Q: What does r²SCAN+rVV10 give for the band of the Hf-Cl stretch of Cl bonded to Hf (mixed with the skeletal bend at Hf bonded to three Cl and three O; skeletal bend at Hf bonded to Cl and six O; one mode per cell) at the reacting site after the step O-H* + HfCl4 → O-HfCl3* + HCl on hydroxylated monoclinic HfO2(-111), with 2.3 terminal OH and 2.3 bridging OH per nm² (1.3 nm² cell) (remark: the product may have lower forms)?
A: The bond length averaged over the stretching bonds is 2.350 Å and the Cartesian force constant of the bonded pair projected onto the bond axis is 12.4 eV/Å².

Q: What does r²SCAN+rVV10 give for the band of the Hf-N stretch of N bonded to two C and Hf (mixed with the rock of CH3 bonded to C; skeletal bend at N bonded to two C and Hf; 2 modes per cell) at the reacting site after the step Si-H* + Hf(NEtMe)4 → Si-Hf(NEtMe)3* + HNEtMe on Si(111), with one H on each top Si atom (1.2 nm² cell) (remark: the product may have lower forms)?
A: The bond length averaged over the stretching bonds is 2.011 Å, the Cartesian force constant of the bonded pair projected onto the bond axis is 19.7 eV/Å² and the weight of the assigned motion in the band is 30 %.